First-principles data

According to DFT-r2SCAN, AuZn5Ga2 (Cm) has an interband ε2 (0.5 eV) of 95, an interband ε2 (0.75 eV) of 64, an interband ε2 (1 eV) of 51, an interband ε2 (1.25 eV) of 38, an interband ε2 (1.5 eV) of 29 and an interband ε2 (2 eV) of 25.

At the DFT-r2SCAN level, Ca$_3$Mg$_7$Zn$_4$ (C2/m, monoclinic) shows an interband ε2 (3 eV) of 5.5 and an interband ε2 (5 eV) of 3.0.